We ran LDA on HfGeO₄ (No. 65) and found that its polycrystalline transverse sound velocity is 3.751 km s⁻¹ and its θ_D^el is 564.1 K. We ran PBEsol on Ba₂FeNbO₆ (No. 123) (remark: not the ground state) and found that its polycrystalline transverse sound velocity is 3.659 km s⁻¹ and its θ_D^el is 513.3 K. When Cs₂PtH₃F₃ (No. 42) is calculated with PBEsol, the polycrystalline transverse sound velocity is 1.190 km s⁻¹ and the θ_D^el is 149.0 K. When GeSi₂N₄ (No. 11) is calculated with PBEsol, the polycrystalline transverse sound velocity is 5.092 km s⁻¹ and the θ_D^el is 759.6 K. We ran PBEsol on SnGeSi₂O₈ (No. 5) and found that its polycrystalline transverse sound velocity is 2.522 km s⁻¹ and its θ_D^el is 327.1 K. We ran r2SCAN+D3(BJ) on CuTe (No. 225) and found that its polycrystalline transverse sound velocity is 1.864 km s⁻¹ and its θ_D^el is 230.4 K. When zinc blende Sn₀.₅Ge₀.₅ is calculated with LDA, the polycrystalline transverse sound velocity is 2.525 km s⁻¹ and the θ_D^el is 276.6 K. We ran PBEsol on MgCdZn₂S₄ (No. 6) and found that its polycrystalline transverse sound velocity is 2.489 km s⁻¹ and its θ_D^el is 299.9 K. When ordered Cd₀.₅Zn₀.₅O (No. 166) is calculated with r²SCAN, the polycrystalline transverse sound velocity is 2.654 km s⁻¹ and the θ_D^el is 396.0 K. When HfTaMoC₃ (No. 164) (P3̄m1 ordered phase, 33% dissimilar pairs) is calculated with MACE-MPA-0 (machine-learned potential), the polycrystalline transverse sound velocity is 3.998 km s⁻¹ and the θ_D^el is 589.4 K. We ran LDA on Al4AsSb3 (R3m) and found that its polycrystalline transverse sound velocity is 2.834 km s⁻¹ and its θ_D^el is 313.3 K. When NaMgF3 (Cmcm) (started as Cmc21) is calculated with r²SCAN, the polycrystalline transverse sound velocity is 3.480 km s⁻¹ and the θ_D^el is 520.0 K. When MgGa₂O₄ (No. 160) is calculated with PBE, the polycrystalline transverse sound velocity is 3.926 km s⁻¹ and the θ_D^el is 592.6 K. When TaNbMo2 (P2/m) is calculated with PBEsol, the polycrystalline transverse sound velocity is 2.604 km s⁻¹ and the θ_D^el is 343.5 K. We ran PBE on ordered Ge₀.₁Si₀.₉ (No. 82) and found that its polycrystalline transverse sound velocity is 4.852 km s⁻¹ and its θ_D^el is 581.4 K. When w-AlN is calculated with PET-MAD-S 1.6 (machine-learned potential), the polycrystalline transverse sound velocity is 6.219 km s⁻¹ and the θ_D^el is 939.5 K. In the lab, AlN (P63mc) shows a transverse speed of sound of 6333 m/s (wurtzite) and a Debye temperature of 950 K (hexagonal, from elastic constants, from polycrystalline elastic constants).